DFT results

tantalum diboride (TaB2) [#191], Fe diffusion by exchange with a vacancy, on Ta's site, paired with a vacancy of Ta | DFT-r2SCAN | Bader charge on Fe in the most stable configuration 0.58 e | local magnetic moment on Fe in the most stable configuration 1.90 μ_B | ground-state relaxation volume -5.5 Å3 | minimum Fe-B distance in the ground state 2.09 Å
an extra Fe atom in amorphous HfO2, charge +1, mean over cells' lowest sites | DFT-r2SCAN (remark: a learned potential made the glass) | Bader charge on the Fe atom 0.96 e | total spin magnetic moment 3 μ_B
Nb4N3 [#139], Fe diffusion by exchange with a vacancy, on Nb's site, paired with a vacancy of Nb | DFT-r2SCAN | Bader charge on Fe in the most stable configuration 0.59 e | local magnetic moment on Fe in the most stable configuration 3.11 μ_B | ground-state relaxation volume -5.3 Å3 | minimum Fe-N distance in the ground state 2.22 Å | minimum Fe-Nb distance in the ground state 2.82 Å